DFT results

Calculations on intermetallic Mn2IrAl in F-43m with PBEsol (remark: doubtful) yield a volume of 12.5 Å³/atom.

Calculations on Heusler Co2TiGe with r2SCAN yield a volume of 12.2 Å³/atom.

With r2SCAN, we obtain for intermetallic Be2Zr in P6/mmm a volume of 13.7 Å³/atom.

Calculations on the scandium selenide ScSe2 in C2/m with r²SCAN+rVV10 yield a volume of 23.9 Å³/atom.